## CuAg2Pt3 (space group P-3m1), +1% uniaxial strain along [11-20]
PET-MAD-S 1.6 (machine-learned potential) results
remark: without LO-TO splitting
top optical phonon: 236 cm⁻¹